Computed values

We ran LDA on a Pb atom occupying a Sb lattice site (Pb_{Sb}) in monoclinic Ag1 Ba1 Sb1 Se3 (P2_1/m) (1/4 substitution) (remark: doubtful: it includes the strain energy of another functional's geometry) and found that its substitution energy E_sub is 0.03 eV.
When an I atom occupying a Se lattice site (I_{Se}) (site 1 of 3) in orthorhombic Cd1 Hg3 Se4 (Pmn2_1) (1/16 substitution) is calculated with LDA (remark: doubtful: it includes the strain energy of another functional's geometry), the substitution energy E_sub is -0.01 eV.
When Hg substituting for Ga in chalcopyrite CuGaSe2 (I-42d) (1 in 8) is calculated with HSE (remark: doubtful: it includes the strain energy of another functional's geometry), the substitution energy E_sub is 1.99 eV.
We ran MS-PBEl on a P atom occupying a Se lattice site (P_{Se}) (site 2 of 6) in monoclinic Al1 In3 Se6 (Cm) (1/18 substitution) (remark: doubtful: it includes the strain energy of another functional's geometry) and found that its substitution energy E_sub is 2.09 eV.
We ran AM05 on a F atom occupying an O lattice site (F_{O}) (next to 2 Ca and 3 In) in orthorhombic calcium indate (Cmcm) (1/16 substitution) (remark: doubtful: it includes the strain energy of another functional's geometry) and found that its substitution energy E_sub is -0.28 eV.
We ran r²SCAN on a Si atom occupying a Ga lattice site (Si_{Ga}) (site 1 of 4) in tetragonal Al1 Ga9 Mg2 (P4/mmm) (1/18 substitution) and found that its substitution energy E_sub is 0.77 eV.
We ran r2SCAN+D3(BJ) on an O atom occupying a S lattice site (O_{S}) in tetragonal Ag1 Cd2 S4 Tl1 (I-42m) (1/16 substitution) and found that its substitution energy E_sub is -0.22 eV.
When a Ge atom occupying an Al lattice site (Ge_{Al}) (6-fold site) in rhombohedral Al7 Ti6 (R-3m) (1/28 substitution) is calculated with GGA-PBEsol, the substitution energy E_sub is 0.07 eV.